L12 NbIr₃(111) slab, 4.5 Å film by PET-OMAD-S (machine-learned potential) => specific surface energy 2.51 J/m2
Ba₂ZnS₃ (#62) by PET-MAD-S 1.6+D3(BJ) (machine-learned potential) => ΔH_f -2.08 eV atom⁻¹
Ga₂InP₃ (#156), silicon at the gallium position (Si_Ga) (site 1 of 2), 1 in 8 by DFT-LDA (remark: doubtful) => total magnetic moment per cell 0.199 μB, maximum spin magnetic moment on a single atom 0.020 μB
orthorhombic chromium monoboride(001) slab, 14.5 Å film by DFT (PBEsol) => mean nearest-neighbour (NN) spacing 1.941 angstrom, height difference between the highest and lowest nuclei in the film 13.03 angstrom, shortest nearest-neighbor distance 1.741 angstrom
tungsten sulfide selenide, two-dimensional crystal by DFT (PBE) (remark: doubtful) => CBM depth below vacuum 3.82 eV
MnZnAl₄Te₈ (#1), neutral lithium in an interstitial position (Liᵢ), 28-atom cell by DFT (PBE) => calculated widest gap in the density of states around E_F 0.423 eV, calculated gap between the highest occupied and lowest unoccupied levels 0.000 eV
SnSiO₄ (#65), neutral oxygen vacancy (V_O) (next to 1 Si and 2 Sn), under +2% of biaxial strain in the (001) plane ({001} on the underlying tetragonal axes), 24-atom cell, from the pure elements by SevenNet-l3i5 (machine-learned potential) => defect formation energy 3.30 eV
LaAlO3 (Cmcm), Zn substituting for Al (site 2 of 2), 1 in 6 by r2SCAN meta-GGA => cell length a 12.38 angstrom, b-axis lattice constant 7.053 angstrom, c-axis length 10.19 angstrom, mean distance between the dopant and its 4 nearest neighbours 1.905 angstrom, change in cell volume per atom 0.410 %
GaAlSb₂ (#160), tin at the aluminum position (Sn_Al), 1 in 7 by SCAN (remark: doubtful: it includes the strain energy of another functional's geometry) => energy of substitution 0.99 eV
Li2MnO2F (Cc), (010) surface, 13.1 Å film by DFT (PBEsol) => CBM depth below vacuum 3.76 eV
Co₂HfSi₂(100) slab (#139), 3.7 Å film by DFT (PBEsol) => specific surface energy 2.61 J/m2
In₃GaSe₃S (#156), under -1.6% of biaxial strain in the (0001) plane (on the ordered crystal's own axes) by PBE+D3(BJ) => cell length a 3.863 angstrom, c-axis length 16.49 angstrom
InGaPAs (R3m), (11-20) surface, 4.1 Å film by DFT (PBE) => specific surface energy 0.40 J/m2
Cd₂Zn₂SnGeO₈ (#25) by DFT (PBEsol) (remark: doubtful) => hole eff. mass (directional harmonic avg.) 2.574 m0
BaSrHf2O6 (Cmmm) by DFT (PBEsol) => calculated energy band gap 3.51 eV
LiPd₇ (#225), neutral palladium vacancy (V_Pd) (next to 12 Pd), 32-atom cell by DFT (PBEsol) => density of states N(E) averaged over approximately E_F ± 0.4 eV 1.110 states/eV per atom
GaAl3As3Sb (R3m), neutral As-on-Al antisite, 32-atom cell, from the pure elements by DFT (PBEsol) => defect formation energy 1.85 eV
chalcostibite copper antimony disulphide, tin at the antimony position (Sn_Sb), 1 in 8 by DFT-LDA (remark: doubtful: it includes the strain energy of another functional's geometry) => energy of substitution -0.15 eV
Ti₃ZrS₈ (#10) by LAK => calculated energy band gap 0.19 eV
MnCoSeTe (#156) by DFT-LDA => net magnetization 1.01 Bohr magnetons per atom
Rb2Pd3Se4 (Fddd), (010) surface, 5.5 Å film by PET-OMAD-S (machine-learned potential) => specific surface energy 0.66 J/m2
Mg₂SnS₃ (#71) by HSE06 hybrid DFT => calculated minimum direct band gap 1.566 eV
IrPtGe₂(100) slab (#31), 5.5 Å film by SCAN => density of states N(E) averaged over approximately E_F ± 0.4 eV 0.422 states/eV per atom
MnBi₂Te₄ (#166) by optB88-vdW => net magnetization 0.71 Bohr magnetons per atom
CdHg5Te6 (P31m) by DFT (PBEsol) => cell length a 7.964 angstrom, c-axis length 7.555 angstrom
Y₂AlGaO₆ (#148) by DFT (PBE) (remark: doubtful: the cell and its end members may not have kept one structure) => ΔE_mix vs. R3̄c YAlO₃ and R3̄c YGaO₃ 3.359 meV atom⁻¹
FeCoNi₂(110) slab (#47), 8.0 Å film by DFT (PBEsol) => specific surface energy 2.41 J/m2
TaSnSe₄ (#10), two-dimensional crystal, 2 layers by DFT-LDA => density of states N(E) averaged over approximately E_F ± 0.2 eV 0.414 states/eV per atom
K₂TaNbO₆ (#225), calcium at the potassium position (Ca_K), 1 in 6 by DFT (PBE) => energy of substitution -1.82 eV
Al₆GaBAs₈ (#156) by GFN1-xTB (tight binding) => elastic tensor component C44 22.61 GPa, highest zone-center phonon frequency of the computed cell 593.7 1/cm
In₂GaAs₂Sb (#44) by DFT (PBEsol) => ΔH_f -0.18 eV atom⁻¹
3R-MoSSe, two-dimensional crystal, 2 layers by DFT-LDA (remark: doubtful) => CBM depth below vacuum 4.02 eV